DFT results

Formula; Space group; Theory; Result
CuMgPt₂O₆; Cmmm; r²SCAN shifted to the HSE06 gap; "refractive index for 589 nm light polarised parallel to the a-axis 2.59; index of refraction for b-polarized light (589 nm) 2.72; refractive index along the c axis at 589 nm 2.72"
CsCr₃Se₃; P6₃/m; r²SCAN shifted to the HSE06 gap; "ordinary refractive index at 589 nm 2.65; refractive index along the c axis at 589 nm 2.15"
Pr₃BiO₇; Cmcm; r²SCAN shifted to the HSE06 gap; "refractive index for 589 nm light polarised parallel to the a-axis 2.17; index of refraction for b-polarized light (589 nm) 2.16; refractive index along the c axis at 589 nm 2.14"
Ca₅Sn₂P₆; Pbam; r²SCAN shifted to the HSE06 gap; "refractive index for 589 nm light polarised parallel to the a-axis 3.54; index of refraction for b-polarized light (589 nm) 3.75; refractive index along the c axis at 589 nm 3.52"
SrCdTc₂O₈; I4̄; r²SCAN shifted to the HSE06 gap; "ordinary refractive index at 589 nm 2.73; refractive index along the c axis at 589 nm 2.31"
C₁₄H₁₆N₈O₄Pt; P1̄; r²SCAN+rVV10 shifted to the HSE06 gap; "principal refractive index at 589 nm (53° from b) 1.78; principal refractive index at 589 nm (37° from b) 1.84; refractive index at 589 nm at 8° to the c axis 2.08"
RhO(OH); Pmn2₁; r²SCAN shifted to the HSE06 gap; "refractive index for 589 nm light polarised parallel to the a-axis 2.77; index of refraction for b-polarized light (589 nm) 2.94; refractive index along the c axis at 589 nm 2.84"
Tl₂Zr₂SnSe₆; C2/m; r²SCAN+rVV10 shifted to the HSE06 gap; "index of refraction for b-polarized light (589 nm) 3.81; refractive index at 589 nm at 3° to the c axis 3.67; n (λ = 589 nm, E nearly ⊥ bc) 4.40"
MnUO4; Imma; r²SCAN+U shifted to the HSE06 gap; "refractive index for 589 nm light polarised parallel to the a-axis 2.55; index of refraction for b-polarized light (589 nm) 2.73; refractive index along the c axis at 589 nm 2.86"
Rb₂PtSe₂; Immm; r²SCAN+rVV10 shifted to the HSE06 gap; "refractive index for 589 nm light polarised parallel to the a-axis 2.92; index of refraction for b-polarized light (589 nm) 2.52; refractive index along the c axis at 589 nm 2.08"
Ba₂OS; Pnma; r²SCAN+rVV10 shifted to the HSE06 gap; "refractive index for 589 nm light polarised parallel to the a-axis 2.05; index of refraction for b-polarized light (589 nm) 2.07; refractive index along the c axis at 589 nm 2.09"
SrInTaO₅; C2/c; r²SCAN shifted to the HSE06 gap; "n (λ = 589 nm, E nearly ⊥ bc) 1.97; index of refraction for b-polarized light (589 nm) 1.97; refractive index at 589 nm at 6° to the c axis 1.99"
Fr₂NaSb; P6₃/mmc; r²SCAN+rVV10 shifted to the HSE06 gap; "ordinary refractive index at 589 nm 2.71; refractive index along the c axis at 589 nm 3.44"
Ba₃NdInS₆; R3̄c; r²SCAN+rVV10 shifted to the HSE06 gap; "ordinary refractive index at 589 nm 2.42; refractive index along the c axis at 589 nm 2.54"
C₁₂H₁₂Cl₆Cu₂Zr; P2₁/m; r²SCAN+rVV10 shifted to the HSE06 gap; "index of refraction for b-polarized light (589 nm) 1.93; refractive index approximately perpendicular to (001) at a wavelength of 589 nm 1.96; n (λ = 589 nm, E at 4° to a) 2.03"
Cs₅Au₄I; P4/mmm; r²SCAN shifted to the HSE06 gap+SOC; "ordinary refractive index at 589 nm 2.66; refractive index along the c axis at 589 nm 2.68"
C₁₆H₄F₁₀N₄; P1̄; r²SCAN+rVV10 shifted to the HSE06 gap; "n (λ = 589 nm, E at 46° to a) 1.47; principal refractive index at 589 nm (33° from b) 1.90; n (λ = 589 nm, E at 45° to a) 2.15"
NaPb₂LaBr₈; P2/m; r²SCAN shifted to the HSE06 gap+SOC; "refractive index at 589 nm at 38° to the c axis 2.11; n (λ = 589 nm, E at 38° to a) 2.14; index of refraction for b-polarized light (589 nm) 2.15"
CuScSe₂; P2₁/c; r²SCAN shifted to the HSE06 gap; "n (λ = 589 nm, E at 28° to a) 3.83; index of refraction for b-polarized light (589 nm) 3.91; refractive index at 589 nm at 15° to the c axis 4.01"
LiTa3Ir4Sb4; I-42m; r²SCAN shifted to the HSE06 gap; "ordinary refractive index at 589 nm 4.58; refractive index along the c axis at 589 nm 4.71"
TaC₂H₆SeCl₅; Cmc2₁; r²SCAN+rVV10 shifted to the HSE06 gap; "refractive index for 589 nm light polarised parallel to the a-axis 2.03; index of refraction for b-polarized light (589 nm) 1.95; refractive index along the c axis at 589 nm 2.00"
TiTe₅; Cm; r²SCAN shifted to the HSE06 gap+SOC; "n (λ = 589 nm, E at 3° to a) 3.72; index of refraction for b-polarized light (589 nm) 3.49; refractive index approximately perpendicular to (001) at a wavelength of 589 nm 3.79"
HoSF; P4/nmm; r²SCAN shifted to the HSE06 gap; "ordinary refractive index at 589 nm 2.50; refractive index along the c axis at 589 nm 2.25"
Ba₂AgF₈; Immm; r²SCAN shifted to the HSE06 gap; "refractive index for 589 nm light polarised parallel to the a-axis 1.58; index of refraction for b-polarized light (589 nm) 1.99; refractive index along the c axis at 589 nm 1.91"